DFT-r2SCAN gives the point defect V_Cu× in NaLi₂Tl₃Cu₂In₂S₁₀ (space group #5) a ΔM_tot per vacancy of 0.00 Bohr magnetons.
DFT-r2SCAN gives the point defect V_Mo× in Ti₂MoCu (space group #123) a ΔM_tot per vacancy of 0.00 Bohr magnetons.
DFT-r2SCAN predicts that the point defect V_Cu× in KBaCuSnSe₄ (space group #23) has a ΔM_tot per vacancy of 0.24 Bohr magnetons.
r²SCAN+U gives the point defect V_O× in 2H-barium nickel trioxide a ΔM_tot per vacancy of 0.00 Bohr magnetons.
DFT-r2SCAN gives the point defect V_Bi× in Y₅AgBi₃ (space group #193) a ΔM_tot per vacancy of 2.87 Bohr magnetons.
DFT-r2SCAN gives the point defect V_N× in Li₁₃Zn₁₁N₁₂ (space group #156) a ΔM_tot per vacancy of 0.00 Bohr magnetons.
DFT-r2SCAN predicts that the point defect V_In× in Li₃InN₂ (space group #206) has a ΔM_tot per vacancy of 1 Bohr magnetons.
DFT-r2SCAN gives the point defect V_Ca× in SrCa₂B₁₂O₂₁ (space group #6) a ΔM_tot per vacancy of 2 Bohr magnetons.
r²SCAN+U gives the point defect V_O× in ordered CsFeSn₀.₁₂₅Si₁.₈₇₅O₆ (space group #1) a ΔM_tot per vacancy of 0.00 Bohr magnetons.
r²SCAN+rVV10 predicts that the point defect V_Se× in NaAcTeSe (space group #160) has a ΔM_tot per vacancy of 0.00 Bohr magnetons.
DFT-HSE06 predicts that the point defect V_O× in GaZrAsO₆ (space group #149) has a ΔM_tot per vacancy of 0.00 Bohr magnetons.
DFT-r2SCAN predicts that a neutral O vacancy in La11Al12O35 (space group Amm2) has a ΔM_tot per vacancy of 0.00 Bohr magnetons.
r²SCAN+rVV10 gives the point defect V_S× in Bi₂MgS₄ (space group #227) a ΔM_tot per vacancy of 0.00 Bohr magnetons.
DFT-r2SCAN gives the point defect V_Se× in BaPdSe₂ (space group #63) a ΔM_tot per vacancy of 0.00 Bohr magnetons.
DFT-r2SCAN gives a neutral Fe vacancy in FeCo2Pt3 (space group Cmmm) a ΔM_tot per vacancy of -2.75 Bohr magnetons.
DFT-r2SCAN gives the point defect V_Co× in WReCo₂B₂ (space group #31) a ΔM_tot per vacancy of 0.00 Bohr magnetons.
DFT-r2SCAN predicts that a neutral O vacancy in Mn2TiO6 (space group Pnnm) has a ΔM_tot per vacancy of 2 Bohr magnetons.
DFT-r2SCAN gives the point defect V_N× in HfTi₅N₅ (space group #12) a ΔM_tot per vacancy of 0.28 Bohr magnetons.
r²SCAN+U predicts that the point defect V_O× in Li₂CaTiO₄ (space group #121) has a ΔM_tot per vacancy of 0.00 Bohr magnetons.
DFT-r2SCAN predicts that a neutral Se vacancy in Cs3WAsSe3 (space group Pnma) has a ΔM_tot per vacancy of 0.00 Bohr magnetons.
DFT-r2SCAN predicts that the point defect V_Al× in MnAlN₂ (space group #122) has a ΔM_tot per vacancy of 2.09 Bohr magnetons.
r²SCAN+U predicts that the point defect Va_O× in Ba₇CoV₆O₂₁Cl₄ (space group #63) has a ΔM_tot per vacancy of -2 Bohr magnetons.
DFT-r2SCAN gives the point defect V_O× in silver tantalate (space group #148) a ΔM_tot per vacancy of 0.00 Bohr magnetons.
r²SCAN+rVV10 gives the point defect V_Se× in RbTaMoSe₄ (space group #25) a ΔM_tot per vacancy of 0.00 Bohr magnetons.
DFT-r2SCAN predicts that the point defect V_Co× in Mn₂Co₂NiRhSn₂ (space group #160) has a ΔM_tot per vacancy of -2.39 Bohr magnetons.
DFT-r2SCAN gives a neutral Ni vacancy in TaNi13Pd2Al4 (space group P4/m) a ΔM_tot per vacancy of -0.49 Bohr magnetons.
DFT-r2SCAN gives the point defect Va_N× in Be₃VN₃ (space group #187) a ΔM_tot per vacancy of 1 Bohr magnetons.
DFT-r2SCAN predicts that the point defect V_O× in Ba₂AgWO₆ (space group #87) has a ΔM_tot per vacancy of -0.43 Bohr magnetons.
DFT-r2SCAN predicts that the point defect V_Zn× in PdZn₁₅P₃₂ (space group #1) has a ΔM_tot per vacancy of 0.00 Bohr magnetons.
DFT-r2SCAN gives a neutral Hf vacancy in Hf12O23 (space group Cm) a ΔM_tot per vacancy of 0.00 Bohr magnetons.
DFT-r2SCAN predicts that the point defect V_Ti× in TiNiRh₂ (space group #131) has a ΔM_tot per vacancy of 0.00 Bohr magnetons.
r²SCAN+rVV10 predicts that the point defect V_Hg× in BaHgS₂ (space group #205) has a ΔM_tot per vacancy of 2 Bohr magnetons.